Ca4Y2Mn3Al9 (#164) by DFT (r2SCAN) → formation energy per atom -0.37 eV/atom
2H-MoSe2 (P63/mmc) by r²SCAN+rVV10 → formation energy per atom -0.76 eV/atom [lab value: formation enthalpy = -234.4 kJ/mol (298 K, fluorine combustion calorimetry)]
Ba2SrGe2 (#14) by DFT (r2SCAN) → formation energy per atom -0.66 eV/atom
Hf5Ti2B2 (#31) by DFT (r2SCAN) → formation energy per atom -0.35 eV/atom
Ho2Fe2Ge2N (#12) by DFT (r2SCAN) → formation energy per atom -0.84 eV/atom
Y2BiO5 (P-1) by r²SCAN+rVV10 → formation energy per atom -2.90 eV/atom
La3CuO4N (#12) by DFT (r2SCAN) → formation energy per atom -2.64 eV/atom
ScCoPd2 (#123) by DFT-PBEsol → formation energy per atom -0.54 eV/atom